At the hybrid DFT (HSE06) level, a pair made of a Zr dopant on a Hf site and a Si dopant on a Hf site in monoclinic hafnium oxide [No. 14] (charge +1, spin 1/2, about C1 symmetry, nucleus: Hf with 7 O at 2.05 to 2.23 Å, 2.18 Å from the atom with the most spin) (remark: the isotropic part lacks core polarization) shows a hafnium-177 hyperfine interaction tensor eigenvalue closest to zero of -8.17 MHz, an intermediate-magnitude principal value of the ¹⁷⁷Hf hyperfine tensor of -8.86 MHz and a ¹⁷⁷Hf HFC principal value Aii (greatest in magnitude) of -9.09 MHz.